{"formula": "(2×1)-reconstructed Si0.5Ge0.5(100) surface with each dimer atom terminated by one hydrogen atom", "case": "etch step (*Ge)2(*GeH)Si(OH) + H2O(g) → (*Ge)(*GeH)Si(OH)2 + *GeH (H2O breaking the Si-Ge back bond), fourfold-coordinated Si, initially 1.66 Å from O and 2.39/2.39/2.46 Å from its Ge neighbors, 2.39 Å bond dissociates, 1.22 nm² simulation cell", "xc": "r2SCAN+rVV10", "remark": "one random arrangement of the alloy", "zero-point contribution to the activation barrier measured from the adsorbed reactant [eV]": -0.05, "ΔZPE (separated reactants → TS) [eV]": 0.03, "zero-point energy correction to the adsorption energy prior to reaction [eV]": 0.08, "ΔZPE of reaction, from isolated reactants to product [eV]": 0.01}
{"formula": "Si", "case": "substitutional Nb atom, ground-state structure at each charge state q", "xc": "HSE", "Ω_rel at q = 0 [Å^3]": 10.2, "lower bound over defect orientations of the formation energy change per unit tensile biaxial strain in the (001) plane, defect charge 0 [meV/%]": -96, "max. slope of formation energy vs. (001) biaxial tensile strain across orientational variants of the defect, charge 0 [meV/%]": -42, "minimum ∂E_form/∂ε over orientations, uniaxial tension along [110] with lateral relaxation, charge state 0 [meV/%]": -45, "highest slope of formation energy vs. tensile strain among defect orientations, uniaxial stress along [110], charge 0 [meV/%]": -20}
{"formula": "the Σ3 (110)/(114)[1-10] asymmetric tilt grain boundary in diamond-cubic Ge", "xc": "HSE", "remark": "not checked against measurements; may depend on the cell's size", "grain boundary energy [J/m²]": 0.410}
{"formula": "gaseous Si2H5(NiPr2)", "case": "name: (diisopropylamino)disilane", "xc": "ωB97M-V without VV10//ωB97X-D3(BJ)", "permanent dipole moment (PDM) [D]": 1.59, "isotropic static electronic polarizability [Å^3]": 21.0}
{"formula": "Br transfer from adsorbed Al(CH3CH(CH2)CH3)3Br to the Al-terminated Al3Ti(110) surface to leave adsorbed Al(CH3CH(CH2)CH3)3", "xc": "rev-vdW-DF2", "aluminum-bromine distance in the activated complex (bond being broken) [Å]": 3.51, "magnitude of the TS imaginary frequency with the slab atoms held fixed [cm⁻¹]": 28, "net atomic Bader charges summed over the adsorbate in the transition state [e]": -0.90, "zero-point energy correction to the forward activation energy [eV]": 0.01}
{"formula": "YAG (Al5Y3O12)", "case": "B substituting for O", "xc": "DD-RSH-CAM", "remark": "an unsure finite-size correction; the host's gap may be too wide", "(5+/3+) defect level above the top of the valence band [eV]": 4.22, "(5+/3+) defect level below the bottom of the conduction band [eV]": 3.87}
{"formula": "bare Co(0001)", "case": "C atom (bonded to 2 F and C, and to Co of the surface; one of 2 alike) of intact adsorbed hexafluorobutadiene, coverage 1.19 per nm²", "xc": "PBEsol ΔSCF on r2SCAN+rVV10 geometries", "remark": "its lab check passed, but had no case like this", "C 1s core-level binding energy (CLBE, Fermi-level reference, aligned to one measured peak) [eV]": 287.80}
{"formula": "aqueous conversion of [AsO2(HO2)2(OH)]²⁻ (trigonal bipyramidal, singlet, ligand bound by 2 O, protonated at O ×2) to [AsO(HO2)2(OH)3]²⁻ (octahedral, singlet, ligand bound by 2 O, protonated at O ×2)", "case": "balanced by liquid water; ligand, in any protonation state: peroxide", "xc": "ωB97M-V/SMD//B3LYP-D4 with no outer waters", "remark": "not checked against measurements", "standard free energy change ΔG° at 25 °C [kJ/mol]": 23.2}
{"formula": "4H-SiC", "sg": "P63mc", "case": "S on Si's site, on the quasi-cubic site of Si, net spin 1 μB at charge +1 and 0 μB at charge 0", "xc": "HSE06 + one-dimensional multiphonon theory", "remark": "the same atoms are lower as another defect; other routes probably dominate; such values missed their lab check badly, and real capture can be far faster", "direct multiphonon electron capture cross-section at 300 K, charge state +1 [cm²]": 3.1e-16, "direct multiphonon electron capture cross-section at 150 K, charge state +1 [cm²]": 4.7e-16, "direct multiphonon electron capture cross-section at 450 K, charge state +1 [cm²]": 3e-16, "direct multiphonon electron capture coefficient at 300 K for the defect in charge state +1 [cm³/s]": 6e-09, "apparent activation energy for thermally activated electron capture, from σn(T) near 300 K, capture at charge +1 [eV]": -0.01, "direct non-radiative multiphonon capture cross-section for holes at 300 K, defect initially in charge state 0 [cm²]": 1.3e-24}
{"formula": "layered hexagonal phase of AlN containing calcium at 4.17% and silicon at 4.17% of the cation sites, constrained to stay flat", "case": "fully relaxed, single Al44Ca2Si2N48 SQS", "xc": "HSE06 on r2SCAN+rVV10 geometries", "remark": "this method missed its lab check", "theoretical Eg (counting any defect levels) [eV]": 4.4}
{"formula": "amorphous HfO2 with 6.7×10¹⁴ OH/cm²", "case": "bis(cyclopentadienyl)dimethylhafnium adsorbed on a full inhibitor layer of acetic acid (bound by AcOH + OH* → C2H3O2* + H2O; 6.7 per nm²), less one molecule per cell,, surface cell area 1.19 nm², p = 10 Pa", "xc": "transition-state theory on optB88-vdW//r2SCAN+rVV10", "remark": "not checked against measurements; one patch of a glass that a learned potential made; with estimated vibrations", "log10 of the equilibrium fractional coverage by the intact molecule at 250 °C, ignoring reactions": -5.9}
{"formula": "a-Si3N4 with 4.3 NH2/nm² and 4.3 NH/nm²", "case": "reaction N-[C4H8O]* + Ru(EtCp)(dmpd) → N-Ru(EtCp)* + [C4H8O]dmpd* (Ru(EtCp)(dmpd) = (2,4-dimethylpentadienyl)(ethylcyclopentadienyl)ruthenium) at a full inhibitor layer of butanal (bound by butanal → C4H8O*; 0.9 per nm²), lateral cell area: 1.16 nm²", "xc": "rev-vdW-DF2//r2SCAN+rVV10", "remark": "not checked against measurements; from a constrained structure, not a true saddle; its edge-sharing tetrahedra may be unusually reactive; one patch of a glass that a learned potential made; the slab has a lower form", "TS energy relative to separated reactants [eV]": 5.36}